DFT (r2SCAN) gives half-Heusler ErNiSb (+2% biaxial strain in the (110) plane) a calculated E_gap of 0.0 eV.
DFT (PBEsol) gives Zr₃MoRu₂Si₃ (Amm2) (-1% uniaxial strain along [001]) a strain energy of 1.483 meV/atom and a uniaxial stress (+ tensile, − compressive) of -2.779 GPa.